* reaction Hf(CH3)Cp2* → HfCp2* + CH3* on Hf/N-terminated HfN(100): rev-vdW-DF2 (remark: the saddle has no imaginary mode on a rigid slab) breaking Hf-C bond distance at the TS 3.78 angstrom, q_Bader(ads) at the TS -0.73 e, ZPE correction to E_a,fwd -0.07 eV